{"formula": "Zr2Mo", "sg": "C2/m", "xc": "DFT (r2SCAN)", "modulus of the molybdenum nuclear quadrupole coupling e²Qq/h [MHz]": 2.61, "frequency of the uppermost Mo NQR line [MHz]": 0.783}
{"formula": "Sc3Pd2PtGa3", "sg": "P-62m", "xc": "DFT (r2SCAN)", "modulus of the palladium nuclear quadrupole coupling e²Qq/h [MHz]": 276, "frequency of the uppermost Pd NQR line [MHz]": 82.8, "EFG tensor eigenvalue Vzz for Ga [×10²¹ V/m²]": 4.70, "Ga quadrupolar asymmetry parameter ηQ": 0.55, "modulus of the gallium nuclear quadrupole coupling e²Qq/h [MHz]": 19.4, "frequency of the uppermost Ga NQR line [MHz]": 10.2}
{"formula": "RbCsCl6", "sg": "P2/m", "xc": "r2SCAN+rVV10", "modulus of the rubidium nuclear quadrupole coupling e²Qq/h [MHz]": 8.86, "frequency of the uppermost Rb NQR line [MHz]": 4.43}
{"formula": "Rh3YGe2", "sg": "P6/mmm", "xc": "DFT (r2SCAN)", "modulus of the germanium nuclear quadrupole coupling e²Qq/h [MHz]": 49.1, "frequency of the uppermost Ge NQR line [MHz]": 8.18}